Calculations on Cs4Ag2AsSb in Amm2 with r2SCAN meta-GGA yield an energy of formation of -0.5 eV per atom. Calculations on B1 InN (on the lattice of HfN) with CHGNet 0.3.0 (machine-learned potential) yield a longitudinal speed of sound in a polycrystal of 6.716 km/s, a transverse speed of sound in a polycrystal of 2.583 km/s and an elastic Debye temperature of 384.9 K. As measured, unstrained InN (P63mc) has a Debye temperature of 660 K (calorimetric, fit over narrow temperature range, heat capacity Debye fit). With DFT (PBEsol), we obtain for Cs2MgSnTe4 in I-42m an elastic constant C13 of 7.67 GPa, an elastic constant C33 of 44.90 GPa, an elastic constant C44 of 8.20 GPa, a Poisson's ratio (Hill average) of 0.274, a longitudinal speed of sound in a polycrystal of 2.385 km/s and a transverse speed of sound in a polycrystal of 1.331 km/s. Calculations on C18H10Cl2N2O4 in P21/c, #14 (at 3 GPa) with SCAN+rVV10 (remark: doubtful: the gap is so narrow that the bands may be crossed or inverted) yield a theoretical smallest direct gap of 0.242 eV. With PET-MAD-S 1.6 (machine-learned potential), we obtain for AuZn2Sn in P4/mmm, #123 an elastic constant C11 of 70.91 GPa, an elastic constant C12 of 61.42 GPa, an elastic constant C13 of 62.02 GPa, an elastic constant C33 of 74.03 GPa and an elastic constant C44 of -8.07 GPa. Calculations on MoS2 in R-3m, #166 with r2SCAN+D3(BJ) yield a bulk modulus of 49 GPa. Experimentally, MoS2 (P63/mmc) has a bulk modulus of 53.4 GPa. With PET-OMat-S (machine-learned potential), we obtain for SiPdGe in Pnma, #62 a bulk modulus of 93 GPa. With PET-OMat-S (machine-learned potential), we obtain for Ti3Mo2Cu in P4/mmm, #123 an energy of formation of -0.1 eV per atom.